We ran r²SCAN+rVV10 on the reaction P=O + HF → P(F)-OH of one molecule with one P=O bond in Si32P4O74 model of phosphosilicate glass with one phosphorus atom per eight silicon atoms (at one 1.46 Å bond picked for a low transition state, with the attacked P bonded to 4 O, and the double bond's O to 1 P, before the molecule comes) (remark: the glass is a bond-switching model) and found that its Bader charge of the attacked P is 3.77 e and its Bader charge of the double bond's O is -1.48 e.

When the reaction P-O + HF → P-F + H-O of one molecule with one P-O bond in borophosphosilicate glass with three B and two P to 14 Si (modelled as Si28B6P4O75) (at one 1.57 Å bond picked for a low transition state and for a low product, with the attacked P bonded to 4 O, and the leaving O to 1 P and 1 Si at an angle of 151° to the bond, before the molecule comes) is calculated with r²SCAN+rVV10 (remark: the glass is a bond-switching model), the Bader charge of the attacked P is 3.77 e and the Bader charge of the leaving O is -1.60 e.